crystal, system, theory, remark, harmonic frequency ω of the band's lowest-frequency mode [1/cm], upper end of the band's harmonic frequency range [1/cm]
Rh(111) (clean), "band of the umbrella of CH3 bonded to In (2 modes per cell) at the reacting site after the step InMe3 → InMe2* + Me*, 1.0 nm² surface cell", r2SCAN+rVV10, such values missed their lab check in r2SCAN+rVV10; the product may have lower forms, 1114, 1122